DFT (LDA) gives Hf$_2$NiCu$_3$AlGa (space group No. 156) (at 2.5 gigapascals) an electronic density of states near the Fermi level (within about 0.4 eV) of 0.426 states/eV per atom.
PBEsol+SOC predicts that FeRu$_3$ (space group No. 139) has an electronic density of states near the Fermi level (within about 0.4 eV) of 1.186 states/eV per atom, a maximum site-projected spin moment of 1.756 Bohr magnetons and a magnitude of the largest atomic orbital magnetic moment of 0.057 Bohr magnetons.